With r2SCAN+rVV10, we obtain for glassy boron silicon oxide (Si/(B+Si) = 0.47) (remark: a learned potential made the glass) a speed of sound (longitudinal) of 4.63 km s⁻¹ and a shear-wave velocity V$_{S}$ of 2.72 km s⁻¹.
Calculations on amorphous Si78La16B6 oxynitride with 44% N with r2SCAN+rVV10 (remark: a learned potential made the glass) yield a speed of sound (longitudinal) of 6.52 km s⁻¹ and a shear-wave velocity V$_{S}$ of 3.70 km s⁻¹.
With r2SCAN+rVV10, we obtain for amorphous Si52Na20P16B12 oxide (remark: a learned potential made the glass) a speed of sound (longitudinal) of 4.98 km s⁻¹ and a shear-wave velocity V$_{S}$ of 2.89 km s⁻¹.
Calculations on amorphous Al65Ca19B16 oxynitride with 38% N with r2SCAN+rVV10 (remark: a learned potential made the glass) yield a speed of sound (longitudinal) of 7.61 km s⁻¹ and a shear-wave velocity V$_{S}$ of 4.20 km s⁻¹.
With r2SCAN+rVV10, we obtain for glassy AlYBON (33.6 at.% Al, 7.3 at.% Y, 4.5 at.% B, 27.9 at.% O and 26.8 at.% N) (remark: a learned potential made the glass) a speed of sound (longitudinal) of 7.68 km s⁻¹ and a shear-wave velocity V$_{S}$ of 4.19 km s⁻¹.
With r2SCAN+rVV10, we obtain for glassy SiAlBBaON (23.7 at.% Si, 9.6 at.% Al, 5 at.% B, 3.3 at.% Ba, 30.4 at.% O and 28.1 at.% N) (remark: a learned potential made the glass) a speed of sound (longitudinal) of 7.10 km s⁻¹ and a shear-wave velocity V$_{S}$ of 4.02 km s⁻¹.
With r2SCAN+rVV10, we obtain for glassy niobium tantalum oxide (Nb$_{0.63}$Ta$_{0.37}$O$_{2.5}$) (remark: a learned potential made the glass) a speed of sound (longitudinal) of 3.92 km s⁻¹ and a shear-wave velocity V$_{S}$ of 2.18 km s⁻¹.
With r2SCAN+rVV10, we obtain for amorphous Si70B15Y15 oxide (remark: a learned potential made the glass) a speed of sound (longitudinal) of 5.24 km s⁻¹ and a shear-wave velocity V$_{S}$ of 3.04 km s⁻¹.
With r2SCAN+rVV10, we obtain for glassy silicon potassium boron oxide (K/(Si+K+B) = 0.3, B/(Si+K+B) = 0.2) (remark: a learned potential made the glass; the cells have voids) a speed of sound (longitudinal) of 4.09 km s⁻¹ and a shear-wave velocity V$_{S}$ of 2.31 km s⁻¹.
With r2SCAN+rVV10, we obtain for amorphous B53Mg47 oxynitride with 45% N (remark: a learned potential made the glass) a speed of sound (longitudinal) of 7.12 km s⁻¹ and a shear-wave velocity V$_{S}$ of 3.83 km s⁻¹.
Calculations on glassy SiBCaON (26.8 at.% Si, 7.9 at.% B, 3 at.% Ca, 49.8 at.% O and 12.5 at.% N) with r2SCAN+rVV10 (remark: a learned potential made the glass) yield a speed of sound (longitudinal) of 6.06 km s⁻¹ and a shear-wave velocity V$_{S}$ of 3.60 km s⁻¹.
Calculations on glassy silicon potassium boron oxide (K/(Si+K+B) = 0.3, B/(Si+K+B) = 0.16) with r2SCAN+rVV10 (remark: a learned potential made the glass) yield a speed of sound (longitudinal) of 3.99 km s⁻¹ and a shear-wave velocity V$_{S}$ of 2.34 km s⁻¹.
Calculations on glassy AlSiBON (20.5 at.% Al, 13.8 at.% Si, 7.5 at.% B, 35.5 at.% O and 22.7 at.% N) with r2SCAN+rVV10 (remark: a learned potential made the glass) yield a speed of sound (longitudinal) of 8.37 km s⁻¹ and a shear-wave velocity V$_{S}$ of 4.66 km s⁻¹.
Calculations on glassy SiAlZrBON (16.8 at.% Si, 9.2 at.% Al, 9.2 at.% Zr, 4.8 at.% B, 33.6 at.% O and 26.4 at.% N) with r2SCAN+rVV10 (remark: a learned potential made the glass) yield a speed of sound (longitudinal) of 7.18 km s⁻¹ and a shear-wave velocity V$_{S}$ of 3.95 km s⁻¹.
Calculations on glassy silicon aluminum boron magnesium oxide (Al/(Si+Al+B+Mg) = 0.17, B/(Si+Al+B+Mg) = 0.17, Mg/(Si+Al+B+Mg) = 0.17) with r2SCAN+rVV10 (remark: a learned potential made the glass) yield a speed of sound (longitudinal) of 6.06 km s⁻¹ and a shear-wave velocity V$_{S}$ of 3.47 km s⁻¹.
With r2SCAN+rVV10, we obtain for glassy boron silicon calcium oxide (Si/(B+Si+Ca) = 0.23, Ca/(B+Si+Ca) = 0.08) (remark: a learned potential made the glass) a speed of sound (longitudinal) of 4.63 km s⁻¹ and a shear-wave velocity V$_{S}$ of 2.62 km s⁻¹.
With r2SCAN+rVV10, we obtain for glassy SiAlZrBON (19.4 at.% Si, 10.8 at.% Al, 3.7 at.% Zr, 3.4 at.% B, 52.6 at.% O and 10 at.% N) (remark: a learned potential made the glass) a speed of sound (longitudinal) of 6.51 km s⁻¹ and a shear-wave velocity V$_{S}$ of 3.74 km s⁻¹.
Calculations on glassy silicon zirconium boron oxide (Zr/(Si+Zr+B) = 0.2, B/(Si+Zr+B) = 0.09) with r2SCAN+rVV10 (remark: a learned potential made the glass) yield a speed of sound (longitudinal) of 5.03 km s⁻¹ and a shear-wave velocity V$_{S}$ of 3.00 km s⁻¹.
Calculations on glassy MgSiBAlON (15 at.% Mg, 12.8 at.% Si, 11.5 at.% B, 3.4 at.% Al, 45.8 at.% O and 11.5 at.% N) with r2SCAN+rVV10 (remark: a learned potential made the glass) yield a speed of sound (longitudinal) of 6.83 km s⁻¹ and a shear-wave velocity V$_{S}$ of 3.76 km s⁻¹.
With r2SCAN+rVV10, we obtain for glassy SiBON (32 at.% Si, 8 at.% B, 28.2 at.% O and 31.8 at.% N) (remark: a learned potential made the glass; the cells have voids) a speed of sound (longitudinal) of 8.09 km s⁻¹ and a shear-wave velocity V$_{S}$ of 4.74 km s⁻¹.
With r2SCAN+rVV10, we obtain for amorphous B58Si27Al15 oxide (remark: a learned potential made the glass) a speed of sound (longitudinal) of 4.67 km s⁻¹ and a shear-wave velocity V$_{S}$ of 2.77 km s⁻¹.
Calculations on amorphous Al80Si12B8 oxynitride with 27% N with r2SCAN+rVV10 (remark: a learned potential made the glass) yield a speed of sound (longitudinal) of 8.31 km s⁻¹ and a shear-wave velocity V$_{S}$ of 4.59 km s⁻¹.
With r2SCAN+rVV10, we obtain for glassy lithium silicon boron aluminum oxide (Si/(Li+Si+B+Al) = 0.3, B/(Li+Si+B+Al) = 0.27, Al/(Li+Si+B+Al) = 0.08) (remark: a learned potential made the glass) a speed of sound (longitudinal) of 5.49 km s⁻¹ and a shear-wave velocity V$_{S}$ of 3.18 km s⁻¹.
Calculations on glassy silicon aluminum boron zinc oxide (Al/(Si+Al+B+Zn) = 0.28, B/(Si+Al+B+Zn) = 0.2, Zn/(Si+Al+B+Zn) = 0.2) with r2SCAN+rVV10 (remark: a learned potential made the glass) yield a speed of sound (longitudinal) of 5.41 km s⁻¹ and a shear-wave velocity V$_{S}$ of 3.03 km s⁻¹.
With r2SCAN+rVV10, we obtain for glassy SiCaBON (25.9 at.% Si, 10.9 at.% Ca, 5 at.% B, 34.4 at.% O and 23.9 at.% N) (remark: a learned potential made the glass) a speed of sound (longitudinal) of 6.85 km s⁻¹ and a shear-wave velocity V$_{S}$ of 3.85 km s⁻¹.
With r2SCAN+rVV10, we obtain for glassy SiBZrON (19.1 at.% Si, 9.3 at.% B, 9 at.% Zr, 47.6 at.% O and 15 at.% N) (remark: a learned potential made the glass) a speed of sound (longitudinal) of 6.13 km s⁻¹ and a shear-wave velocity V$_{S}$ of 3.48 km s⁻¹.
With r2SCAN+rVV10, we obtain for amorphous B60Li25Si15 oxide (remark: a learned potential made the glass) a speed of sound (longitudinal) of 5.37 km s⁻¹ and a shear-wave velocity V$_{S}$ of 3.06 km s⁻¹.
With r2SCAN+rVV10, we obtain for glassy SiBON (22.7 at.% Si, 18.6 at.% B, 29.3 at.% O and 29.3 at.% N) (remark: a learned potential made the glass; the cells have voids) a speed of sound (longitudinal) of 7.87 km s⁻¹ and a shear-wave velocity V$_{S}$ of 4.56 km s⁻¹.
Calculations on glassy aluminum boron calcium silicon oxide (B/(Al+B+Ca+Si) = 0.31, Ca/(Al+B+Ca+Si) = 0.17, Si/(Al+B+Ca+Si) = 0.08) with r2SCAN+rVV10 (remark: a learned potential made the glass) yield a speed of sound (longitudinal) of 6.28 km s⁻¹ and a shear-wave velocity V$_{S}$ of 3.38 km s⁻¹.
Calculations on amorphous Si64B26La10 oxide with r2SCAN+rVV10 (remark: a learned potential made the glass) yield a speed of sound (longitudinal) of 4.58 km s⁻¹ and a shear-wave velocity V$_{S}$ of 2.76 km s⁻¹.
Calculations on amorphous Si54Al26La14B6 oxynitride with 45% N with r2SCAN+rVV10 (remark: a learned potential made the glass) yield a speed of sound (longitudinal) of 7.01 km s⁻¹ and a shear-wave velocity V$_{S}$ of 3.85 km s⁻¹.
Calculations on glassy boron germanium silicon oxide (Ge/(B+Ge+Si) = 0.16, Si/(B+Ge+Si) = 0.16) with r2SCAN+rVV10 (remark: a learned potential made the glass) yield a speed of sound (longitudinal) of 4.28 km s⁻¹ and a shear-wave velocity V$_{S}$ of 2.45 km s⁻¹.